DFT results

Hf3ZrS8 (P-3m1), sheet, 2 layers
functional: PBE+D3(BJ)
energy of cleavage: 0.4 J m⁻²

HgPbSe2 (R3m), 2D sheet, 1 layer
functional: r2SCAN+D3(BJ)
energy of cleavage: 0.3 J m⁻²

SSeW (Imm2), 2D sheet, 2 layers
functional: PET-OMAD-S+D3(BJ) (machine-learned potential)
energy of cleavage: 0.9 J m⁻²

ordered Sb2Se1.5Te1.5 (Cm), 2D sheet, 2 layers
functional: PBE+D3(BJ)
energy of cleavage: 0.4 J m⁻²